Pb1 S4 Sn3 [Pm, No. 6], neutral S vacancy (site 2 of 4), 32-atom supercell by DFT (LDA) -> calculated largest gap near EF 0.358 eV, calculated highest occupied to lowest unoccupied eigenvalue gap 0.358 eV